Relaxed structures from a DFT study of these cases:
- atomic S on the Rh(110) surface; 1.6 S atoms/nm²
- subsurface interstitial S under the Rh(110) surface; 1.6 S atoms/nm²
- inward diffusion of S at the Rh(110) surface; 1.6 S atoms/nm²
- outward diffusion of S at the Rh(110) surface; 1.6 S atoms/nm²
- the transition state for diffusion of S into the Rh(110) surface; 1.6 S atoms/nm²

They can include metastable forms, forms that only their symmetry keeps from distorting, and reference structures, such as a clean host or a free molecule. Many lattices were held, and may come from another functional. Learned potentials proposed many of the starting structures, and made any amorphous part.

A slab (48 Rh and 1 S atoms), relaxed in rev-vdW-DF2 with the first 12 atoms held:
49
Lattice="8.0755 0 0 -2.6918 7.6136 0 0 0 22.9" pbc="T T F"
Rh 5.832 0.634 5.5
Rh 1.346 1.903 5.5
Rh 4.935 3.172 5.5
Rh 0.449 4.441 5.5
Rh 4.038 5.71 5.5
Rh -0.449 6.979 5.5
Rh 0 0 6.846
Rh 3.589 1.269 6.846
Rh -0.897 2.538 6.846
Rh 2.692 3.807 6.846
Rh -1.794 5.076 6.846
Rh 1.794 6.345 6.846
Rh 5.831 0.629 8.129
Rh 1.348 1.906 8.134
Rh 4.936 3.17 8.146
Rh 0.447 4.438 8.132
Rh 4.04 5.711 8.141
Rh -0.449 6.979 8.138
Rh 3.586 1.269 9.541
Rh 7.178 2.533 9.534
Rh 2.689 3.806 9.539
Rh -1.794 5.075 9.541
Rh 1.793 6.331 9.514
Rh -2.677 7.612 9.519
Rh 5.819 0.677 10.791
Rh 1.346 1.908 10.808
Rh 4.927 3.184 10.842
Rh 0.448 4.436 10.806
Rh 4.045 5.691 10.809
Rh -0.442 6.969 10.809
Rh 0.046 0.011 12.203
Rh 3.567 1.298 12.233
Rh 7.148 2.564 12.227
Rh 2.727 3.809 12.205
Rh 6.257 5.053 12.207
Rh 1.778 6.335 12.196
S 6.028 0.122 12.996
Rh 1.322 1.958 13.474
Rh 0.438 4.47 13.469
Rh -0.441 6.963 13.499
Rh 4.924 3.177 13.669
Rh 4.05 5.705 13.803
Rh 2.588 3.799 14.81
Rh -1.712 5.121 14.816
Rh 0.177 0.101 14.898
Rh 5.721 0.941 14.93
Rh 3.244 1.205 14.943
Rh -0.618 2.706 14.948
Rh 1.637 6.313 14.898

A slab (48 Rh and 1 S atoms), relaxed in rev-vdW-DF2 with the first 12 atoms held:
49
Lattice="8.0755 0 0 -2.6918 7.6136 0 0 0 22.9" pbc="T T F"
Rh 5.832 0.634 5.5
Rh 1.346 1.903 5.5
Rh 4.935 3.172 5.5
Rh 0.449 4.441 5.5
Rh 4.038 5.71 5.5
Rh -0.449 6.979 5.5
Rh 0 0 6.846
Rh 3.589 1.269 6.846
Rh -0.897 2.538 6.846
Rh 2.692 3.807 6.846
Rh -1.794 5.076 6.846
Rh 1.794 6.345 6.846
Rh 5.834 0.637 8.132
Rh 1.345 1.905 8.146
Rh 4.934 3.17 8.133
Rh 0.45 4.447 8.13
Rh 4.039 5.71 8.138
Rh -0.451 6.978 8.14
Rh 8.075 0 9.541
Rh 3.592 1.269 9.538
Rh -0.897 2.542 9.535
Rh 2.694 3.807 9.54
Rh 6.267 5.077 9.519
Rh 1.796 6.358 9.514
Rh 5.833 0.641 10.806
Rh 1.354 1.891 10.841
Rh 4.935 3.168 10.807
Rh 0.462 4.399 10.793
Rh 4.031 5.721 10.808
Rh -0.456 6.998 10.809
Rh 0.023 0.022 12.208
Rh 3.555 1.267 12.203
Rh -0.867 2.512 12.23
Rh 2.713 3.777 12.234
Rh 6.236 5.064 12.199
Rh 1.812 6.354 12.194
S 0.252 4.955 13
Rh 5.841 0.604 13.471
Rh 4.958 3.119 13.473
Rh 4.031 5.725 13.499
Rh 1.359 1.893 13.66
Rh -0.461 6.983 13.802
Rh 3.69 1.276 14.809
Rh 5.305 7.571 14.815
Rh 3.045 3.872 14.949
Rh 0.566 4.11 14.923
Rh 6.113 4.977 14.894
Rh 1.946 6.37 14.893
Rh 6.886 2.365 14.954

A slab (48 Rh and 1 S atoms), relaxed in rev-vdW-DF2 with the first 12 atoms held:
49
Lattice="8.0755 0 0 -2.6918 7.6136 0 0 0 22.9" pbc="T T F"
Rh 5.832 0.634 5.5
Rh 1.346 1.903 5.5
Rh 4.935 3.172 5.5
Rh 0.449 4.441 5.5
Rh 4.038 5.71 5.5
Rh -0.449 6.979 5.5
Rh 0 0 6.846
Rh 3.589 1.269 6.846
Rh -0.897 2.538 6.846
Rh 2.692 3.807 6.846
Rh -1.794 5.076 6.846
Rh 1.794 6.345 6.846
Rh 5.855 0.654 8.149
Rh 1.323 1.884 8.149
Rh 4.966 3.169 8.147
Rh 0.423 4.43 8.133
Rh 4.063 5.721 8.133
Rh -0.479 6.983 8.146
Rh 2.737 3.684 9.417
Rh 1.749 6.468 9.417
Rh -1.795 5.076 9.537
Rh 0.009 0.032 9.569
Rh 3.589 1.269 9.616
Rh 7.169 2.506 9.569
Rh 5.838 0.651 10.91
Rh 1.34 1.887 10.91
Rh 4.96 3.163 10.903
Rh 0.235 4.361 10.936
Rh 4.252 5.791 10.936
Rh -0.473 6.989 10.903
S 2.243 5.076 10.971
Rh 0.02 0.031 12.344
Rh 3.589 1.269 12.295
Rh 7.158 2.508 12.343
Rh -1.795 5.076 12.373
Rh 2.744 3.671 12.517
Rh 1.742 6.48 12.518
Rh 5.856 0.653 13.745
Rh 1.322 1.885 13.745
Rh 4.964 3.168 13.754
Rh 0.443 4.437 13.785
Rh 4.044 5.714 13.785
Rh -0.478 6.984 13.754
Rh 3.589 1.269 14.918
Rh -1.795 5.076 14.95
Rh 8.068 0.002 14.954
Rh -0.891 2.536 14.954
Rh 2.698 3.8 15.033
Rh 1.788 6.352 15.033

A slab (48 Rh and 1 S atoms), relaxed in rev-vdW-DF2 with the first 12 atoms held:
49
Lattice="8.0755 0 0 -2.6918 7.6136 0 0 0 22.9" pbc="T T F"
Rh 5.832 0.634 5.5
Rh 1.346 1.903 5.5
Rh 4.935 3.172 5.5
Rh 0.449 4.441 5.5
Rh 4.038 5.71 5.5
Rh -0.449 6.979 5.5
Rh 0 0 6.846
Rh 3.589 1.269 6.846
Rh -0.897 2.538 6.846
Rh 2.692 3.807 6.846
Rh -1.794 5.076 6.846
Rh 1.794 6.345 6.846
Rh 5.842 0.627 8.14
Rh 1.359 1.865 8.072
Rh 4.929 3.177 8.142
Rh 0.438 4.461 8.134
Rh 4.037 5.71 8.134
Rh -0.436 6.966 8.174
Rh 3.618 1.243 9.576
Rh 7.133 2.523 9.564
Rh 2.719 3.807 9.558
Rh -1.789 5.088 9.569
Rh 1.78 6.342 9.568
Rh -2.675 7.584 9.568
S 1.191 2.3 10.252
Rh 5.854 0.583 10.827
Rh 4.941 3.172 10.848
Rh 4.036 5.678 10.816
Rh 0.441 4.447 10.901
Rh -0.455 7.021 10.919
Rh 3.834 1.256 12.276
Rh 1.433 1.666 12.344
Rh 7.083 2.511 12.287
Rh 2.754 3.846 12.277
Rh -1.763 5.044 12.255
Rh 1.79 6.308 12.255
Rh 5.238 7.441 12.266
Rh 4.942 3.176 13.63
Rh 4.039 5.654 13.635
Rh 5.869 0.554 13.663
Rh 0.48 4.348 13.698
Rh -0.453 7.006 13.698
Rh 1.353 1.854 14.729
Rh 6.286 5.044 14.85
Rh 7.047 2.493 14.947
Rh 1.81 6.305 14.851
Rh 3.76 1.263 14.962
Rh 2.803 3.833 14.962
Rh 5.296 7.475 14.981

A slab (48 Rh and 1 S atoms), relaxed in rev-vdW-DF2 with the first 12 atoms held:
49
Lattice="8.0755 0 0 -2.6918 7.6136 0 0 0 22.9" pbc="T T F"
Rh 5.832 0.634 5.5
Rh 1.346 1.903 5.5
Rh 4.935 3.172 5.5
Rh 0.449 4.441 5.5
Rh 4.038 5.71 5.5
Rh -0.449 6.979 5.5
Rh 0 0 6.846
Rh 3.589 1.269 6.846
Rh -0.897 2.538 6.846
Rh 2.692 3.807 6.846
Rh -1.794 5.076 6.846
Rh 1.794 6.345 6.846
Rh 5.833 0.632 8.142
Rh 1.349 1.903 8.136
Rh 4.935 3.169 8.141
Rh 0.45 4.44 8.12
Rh 4.038 5.71 8.138
Rh -0.451 6.976 8.14
Rh 3.589 1.269 9.534
Rh -0.896 2.539 9.521
Rh 2.694 3.806 9.533
Rh -1.794 5.074 9.535
Rh 1.789 6.342 9.527
Rh -2.689 7.61 9.538
Rh 5.836 0.633 10.82
Rh 1.343 1.902 10.817
Rh 4.936 3.178 10.824
Rh 0.439 4.444 10.789
Rh 4.038 5.713 10.813
Rh -0.448 6.988 10.826
Rh 8.065 0.002 12.184
Rh 3.596 1.267 12.179
Rh 7.17 2.53 12.159
Rh 2.724 3.801 12.172
Rh 6.276 5.067 12.239
Rh 1.794 6.347 12.157
Rh 0.514 4.406 13.412
Rh 1.37 1.896 13.547
Rh 5.797 0.644 13.583
Rh 4.938 3.14 13.59
Rh 3.998 5.693 13.596
Rh -0.456 6.97 13.577
S 6.052 5.55 14.684
Rh -0.028 0.117 14.82
Rh 3.578 1.252 14.792
Rh -0.861 2.56 14.776
Rh 2.626 3.777 14.801
Rh 1.79 6.309 14.798
Rh -0.233 4.815 15.758

A slab (48 Rh and 1 S atoms), relaxed in rev-vdW-DF2 with the first 12 atoms held:
49
Lattice="8.0755 0 0 -2.6918 7.6136 0 0 0 22.9" pbc="T T F"
Rh 5.832 0.634 5.5
Rh 1.346 1.903 5.5
Rh 4.935 3.172 5.5
Rh 0.449 4.441 5.5
Rh 4.038 5.71 5.5
Rh -0.449 6.979 5.5
Rh 0 0 6.846
Rh 3.589 1.269 6.846
Rh -0.897 2.538 6.846
Rh 2.692 3.807 6.846
Rh -1.794 5.076 6.846
Rh 1.794 6.345 6.846
Rh 5.833 0.633 8.134
Rh 1.345 1.906 8.125
Rh 4.935 3.172 8.134
Rh 0.448 4.441 8.142
Rh 4.039 5.709 8.132
Rh -0.447 6.98 8.136
Rh 8.07 0.001 9.533
Rh 3.584 1.267 9.524
Rh 7.176 2.534 9.537
Rh 2.703 3.811 9.539
Rh -1.791 5.072 9.531
Rh 1.794 6.339 9.536
Rh 5.831 0.628 10.811
Rh 1.348 1.918 10.806
Rh 4.93 3.172 10.802
Rh 0.448 4.43 10.832
Rh 4.047 5.714 10.813
Rh -0.451 6.983 10.813
Rh 0.019 0.039 12.155
Rh 3.579 1.275 12.152
Rh -0.893 2.541 12.196
Rh 2.66 3.807 12.19
Rh -1.765 5.067 12.18
Rh 1.781 6.314 12.186
Rh 5.814 0.631 13.504
Rh 4.889 3.203 13.464
Rh 4.073 5.784 13.499
Rh -0.409 6.868 13.596
Rh 0.475 4.34 13.671
S 1.558 1.35 13.898
Rh 8.006 0.076 14.834
Rh 3.627 1.367 14.829
Rh 6.912 2.527 14.814
Rh 2.893 3.969 14.812
Rh 6.22 5.032 14.778
Rh 1.858 6.34 14.775
Rh 1.127 2.519 15.714

A slab (48 Rh and 1 S atoms), relaxed in rev-vdW-DF2 with the first 12 atoms held:
49
Lattice="8.0755 0 0 -2.6918 7.6136 0 0 0 22.9" pbc="T T F"
Rh 5.832 0.634 5.5
Rh 1.346 1.903 5.5
Rh 4.935 3.172 5.5
Rh 0.449 4.441 5.5
Rh 4.038 5.71 5.5
Rh -0.449 6.979 5.5
Rh 0 0 6.846
Rh 3.589 1.269 6.846
Rh -0.897 2.538 6.846
Rh 2.692 3.807 6.846
Rh -1.794 5.076 6.846
Rh 1.794 6.345 6.846
Rh 5.835 0.636 8.141
Rh 1.345 1.903 8.13
Rh 4.933 3.173 8.138
Rh 0.451 4.439 8.141
Rh 4.036 5.711 8.14
Rh -0.449 6.979 8.133
Rh 8.063 0.001 9.54
Rh 3.581 1.269 9.527
Rh -0.894 2.535 9.53
Rh 2.705 3.807 9.54
Rh -1.79 5.077 9.533
Rh 1.793 6.345 9.536
Rh 5.828 0.638 10.817
Rh 4.939 3.173 10.815
Rh 0.451 4.433 10.817
Rh 4.036 5.711 10.83
Rh -0.45 6.983 10.806
Rh 1.346 1.905 10.852
Rh 0.024 0.035 12.174
Rh 3.556 1.286 12.173
Rh -0.875 2.527 12.176
Rh 2.661 3.779 12.169
Rh -1.791 5.09 12.176
Rh 1.798 6.343 12.188
Rh 5.812 0.641 13.54
Rh 4.939 3.188 13.538
Rh 0.453 4.411 13.538
Rh -0.444 6.983 13.512
Rh 4.044 5.724 13.578
Rh -0.873 2.534 14.719
Rh 2.675 3.788 14.71
Rh -0.005 0.053 14.758
Rh 3.559 1.311 14.755
Rh 6.288 5.037 14.775
Rh 1.817 6.302 14.784
Rh 1.29 2.063 15.839
S -0.629 7.487 15.839

A slab (48 Rh and 1 S atoms), relaxed in rev-vdW-DF2 with the first 12 atoms held:
49
Lattice="8.0755 0 0 -2.6918 7.6136 0 0 0 22.9" pbc="T T F"
Rh 5.832 0.634 5.5
Rh 1.346 1.903 5.5
Rh 4.935 3.172 5.5
Rh 0.449 4.441 5.5
Rh 4.038 5.71 5.5
Rh -0.449 6.979 5.5
Rh 0 0 6.846
Rh 3.589 1.269 6.846
Rh -0.897 2.538 6.846
Rh 2.692 3.807 6.846
Rh -1.794 5.076 6.846
Rh 1.794 6.345 6.846
Rh 5.831 0.634 8.142
Rh 1.348 1.903 8.132
Rh 4.937 3.173 8.137
Rh 0.449 4.44 8.135
Rh 4.037 5.713 8.125
Rh -0.45 6.978 8.134
Rh 0.012 0.005 9.539
Rh 3.593 1.265 9.532
Rh 7.178 2.532 9.537
Rh 2.686 3.807 9.533
Rh 6.277 5.073 9.525
Rh 1.792 6.341 9.537
Rh 5.831 0.623 10.832
Rh 1.357 1.908 10.815
Rh 4.932 3.176 10.814
Rh 0.446 4.435 10.812
Rh 4.039 5.725 10.802
Rh -0.454 6.978 10.803
Rh 8.044 0.002 12.188
Rh 3.62 1.259 12.182
Rh 7.164 2.506 12.188
Rh 2.711 3.848 12.154
Rh 6.269 5.082 12.154
Rh 1.797 6.349 12.196
Rh 1.382 1.975 13.501
Rh 0.431 4.435 13.504
Rh -0.494 7.007 13.464
Rh 4.975 3.057 13.608
Rh 5.86 0.528 13.671
S 4.256 5.154 13.883
Rh 0.202 0.159 14.813
Rh 3.529 1.221 14.78
Rh -0.832 2.529 14.777
Rh 2.627 3.879 14.832
Rh -1.759 5.172 14.831
Rh 1.53 6.33 14.814
Rh 3.822 6.313 15.709

A slab (48 Rh and 1 S atoms), relaxed in rev-vdW-DF2 with the first 12 atoms held:
49
Lattice="8.0755 0 0 -2.6918 7.6136 0 0 0 22.9" pbc="T T F"
Rh 5.832 0.634 5.5
Rh 1.346 1.903 5.5
Rh 4.935 3.172 5.5
Rh 0.449 4.441 5.5
Rh 4.038 5.71 5.5
Rh -0.449 6.979 5.5
Rh 0 0 6.846
Rh 3.589 1.269 6.846
Rh -0.897 2.538 6.846
Rh 2.692 3.807 6.846
Rh -1.794 5.076 6.846
Rh 1.794 6.345 6.846
Rh 5.835 0.635 8.137
Rh 1.345 1.903 8.141
Rh 4.935 3.172 8.117
Rh 0.45 4.442 8.141
Rh 4.035 5.71 8.137
Rh -0.449 6.979 8.138
Rh 0.003 0.002 9.54
Rh 3.593 1.27 9.53
Rh -0.894 2.537 9.534
Rh 2.688 3.808 9.534
Rh 6.277 5.075 9.53
Rh 1.792 6.343 9.54
Rh 5.833 0.632 10.813
Rh 1.348 1.903 10.823
Rh 4.935 3.172 10.782
Rh 0.447 4.442 10.823
Rh 4.037 5.713 10.813
Rh -0.449 6.979 10.822
Rh 0.014 0.007 12.184
Rh 3.596 1.267 12.167
Rh -0.889 2.538 12.181
Rh 2.683 3.807 12.181
Rh 6.275 5.078 12.167
Rh 1.781 6.337 12.184
Rh 4.935 3.172 13.442
Rh 5.842 0.602 13.549
Rh 4.029 5.742 13.549
Rh 1.347 1.908 13.592
Rh 0.448 4.436 13.592
Rh -0.448 6.979 13.599
Rh 3.612 1.276 14.801
Rh 7.152 2.523 14.811
Rh 2.718 3.822 14.811
Rh 6.258 5.069 14.802
Rh 1.795 6.346 14.773
Rh 5.383 7.613 14.773
S 4.939 3.173 15.747

A slab (48 Rh and 1 S atoms), relaxed in rev-vdW-DF2 with the first 12 atoms held:
49
Lattice="8.0755 0 0 -2.6918 7.6136 0 0 0 22.9" pbc="T T F"
Rh 5.832 0.634 5.5
Rh 1.346 1.903 5.5
Rh 4.935 3.172 5.5
Rh 0.449 4.441 5.5
Rh 4.038 5.71 5.5
Rh -0.449 6.979 5.5
Rh 0 0 6.846
Rh 3.589 1.269 6.846
Rh -0.897 2.538 6.846
Rh 2.692 3.807 6.846
Rh -1.794 5.076 6.846
Rh 1.794 6.345 6.846
Rh 5.833 0.634 8.142
Rh 1.342 1.894 8.119
Rh 4.941 3.172 8.13
Rh 0.448 4.441 8.142
Rh 4.04 5.703 8.144
Rh -0.444 6.977 8.141
Rh 3.594 1.261 9.517
Rh -0.888 2.541 9.527
Rh 2.684 3.817 9.509
Rh 6.275 5.081 9.54
Rh 5.38 7.609 9.518
Rh 1.794 6.351 9.56
Rh 5.841 0.641 10.825
Rh 1.318 1.891 10.818
Rh 4.956 3.189 10.827
Rh 0.428 4.472 10.847
Rh -0.453 6.971 10.823
Rh 4.034 5.742 10.852
S 2.793 3.437 11.805
Rh -0.002 0.013 12.173
Rh 3.611 1.264 12.18
Rh 7.162 2.557 12.189
Rh 6.261 5.098 12.212
Rh 1.798 6.349 12.208
Rh 1.337 1.966 13.506
Rh 5.817 0.657 13.581
Rh 4.943 3.2 13.648
Rh 0.435 4.48 13.624
Rh 4.025 5.737 13.629
Rh -0.449 6.999 13.557
Rh 0.015 0.016 14.811
Rh 3.549 1.304 14.818
Rh -0.886 2.573 14.829
Rh 2.645 3.827 14.787
Rh -1.797 5.121 14.798
Rh 1.78 6.365 14.789
Rh 1.311 1.91 16.031
